First-principles data

Calculations on cubic BaSrZrSnO6 (F-43m) (+3% axial strain in the [001] direction) with rigid-ion Morse (force field) yield a strain energy per atom of 9.804 meV/atom and a stress along the uniaxial loading direction (positive for tension) of 7.045 GPa. With MACE-MPA-0 (machine-learned potential), we obtain for tetragonal rubidium dihydrogen phosphate (I-42d) a relative energy E_rel (reference: P21/c structure) of 3.09 meV/atom. Calculations on monoclinic ScAlN2 (C2/m) ((001) plane strained biaxially by +2%) with DFT (PBEsol) yield a cell volume per atom of 10.1 Å3/atom. Calculations on Pt7Ni (P2/m) (+2% biaxial strain in the (001) plane) with DFT (PBEsol) yield a magnetic moment of 0.20 μ_B/atom.